DFT results

When the reaction (CH3)2NNH2* → CH3N(CH2)NH2* + H* on Rh(111) precovered with 1.9 acac per nm² (1.57 nm² cell, acac: acetylacetonate) is calculated with RPBE//rev-vdW-DF2 (remark: the barrier may be too high, as the path starts above the reactants' lowest state; the clean surface's cell may differ in width), the transition-state energy relative to that on the clean surface, both referenced to the gas phase is 0.36 eV.

We ran optB88-vdW//rev-vdW-DF2 on the reaction AlH3(N(CH3)3)* → AlH2(N(CH3)3)* + H* on Ru(0001) precovered with 2.5 acac per nm² (1.59 nm² cell, acac: acetylacetonate) (remark: the same calculation in rev-vdW-DF2 missed its lab check on clean surfaces' barriers; the clean surface's cell may differ in width) and found that its transition-state energy relative to that on the clean surface, both referenced to the gas phase is 0.74 eV.

We ran r²SCAN+rVV10//rev-vdW-DF2 on CH<sub>3</sub>CH<sub>2</sub>OH* dissociation to CH<sub>3</sub>CHOH* and H* on the Ir(111) surface at a Cp precoverage of 1.9 nm⁻² (simulation cell of 1.61 nm² in the surface plane) (remark: the same calculation in rev-vdW-DF2 missed its lab check on clean surfaces' barriers; the layer has a lower arrangement that the search missed; it binds differently on the clean surface; the clean surface's cell may differ in width) and found that its transition-state energy relative to that on the clean surface, both referenced to the gas phase is 0.15 eV.

We ran r²SCAN+rVV10//rev-vdW-DF2 on Si<sub>3</sub>H<sub>8</sub>(ads) → SiH<sub>3</sub>SiH<sub>2</sub>(ads) + SiH<sub>3</sub>(ads) on the Si-terminated (10-12) surface of NbSi<sub>2</sub> at a CH<sub>3</sub> precoverage of 7.8 nm⁻² (simulation cell of 1.53 nm² in the surface plane) (remark: the same calculation in rev-vdW-DF2 missed its lab check on clean surfaces' barriers; the saddle has no imaginary mode on a rigid slab; the surface itself rearranges; the layer rearranges into a higher form than its reference, and a lower one may exist; may include a further rebuilding of the surface; it binds differently on the clean surface; the clean surface's value is doubtful; further bonds break past the saddle) and found that its transition-state energy relative to that on the clean surface, both referenced to the gas phase is 2.36 eV.

We ran optB88-vdW//rev-vdW-DF2 on Cl loss from TiCl<sub>4</sub>* to form TiCl<sub>3</sub>* and Cl* on the Si-terminated (111) facet of C54-type TiSi<sub>2</sub> already bearing 5.9 I adatoms per nm² (simulation cell of 1.36 nm² in the surface plane) (remark: the same calculation in rev-vdW-DF2 missed its lab check on clean surfaces' barriers; the layer has a lower arrangement that the search missed; only an estimate, as no saddle converged; it binds differently on the clean surface) and found that its transition-state energy relative to that on the clean surface, both referenced to the gas phase is 0.49 eV.

We ran r²SCAN+rVV10//rev-vdW-DF2 on CH<sub>3</sub>CH(CH<sub>3</sub>)OH* → CH<sub>3</sub>CH(CH<sub>2</sub>)OH* + H* on EtCp-precovered Mo(110) (2.3 EtCp/nm²) (simulation cell of 1.75 nm² in the surface plane) (remark: the same calculation in rev-vdW-DF2 missed its lab check on clean surfaces' barriers; the clean surface's cell may differ in width) and found that its transition-state energy relative to that on the clean surface, both referenced to the gas phase is 0.71 eV.

When the reaction Si3H8* → SiH3SiH2* + SiH3* on Si-terminated PtSi(011) (axes b < a < c) precovered with 5.1 F per nm² (simulation cell of 1.58 nm² in the surface plane) is calculated with rev-vdW-DF2 (remark: this method missed its lab check on clean surfaces' barriers; the barrier may be too high, as the path starts above the reactants' lowest state; the surface itself rearranges; the layer rearranges into a higher form than its reference, and a lower one may exist; the clean surface was searched harder than the layer), the transition-state energy relative to that on the clean surface, both referenced to the gas phase is 2.82 eV.

We ran optB88-vdW//rev-vdW-DF2 on the reaction Si2H6* → 2 SiH3* on Ni/Si-terminated NiSi(111) precovered with 1.9 (Cp) per nm² (simulation cell of 1.54 nm² in the surface plane) (remark: the same calculation in rev-vdW-DF2 missed its lab check on clean surfaces' barriers; only an estimate, as no saddle converged; it binds differently on the clean surface; the clean surface's cell may differ in width) and found that its transition-state energy relative to that on the clean surface, both referenced to the gas phase is -0.20 eV.